ωB97M-V/SMD//B3LYP-D4 run on GaCl2(H2O)-AsH2 + Br2 reaction in water (Ga–As bond oxidation, cluster model of GaAs), 3 extra explicit H2O, [etchant] = 1 M, multistep oxidation pathway (remark: this method missed its lab check; includes the metal's uptake of water; the metal may hold too few waters) finished: electronic energy of the seventh transition state relative to the separated reactants (Ga-As breaks) = -207.7 kJ/mol, product complex (PC) electronic energy relative to infinitely separated reactants = -270.4 kJ/mol
ωB97M-V/SMD//B3LYP-D4 run on Ge–Ge oxidation in GeF3–GeH3 (Ge cluster model) by HO2⁻(aq), 3 extra explicit H2O, [etchant] = 1 M, multistep oxidation pathway (remark: this method missed its lab check; probably too high, as this functional overestimates saddles with a long O-O bond) finished: electronic energy of the seventh transition state relative to the separated reactants (Ge-O forms, O-O breaks and H transfer) = -37.5 kJ/mol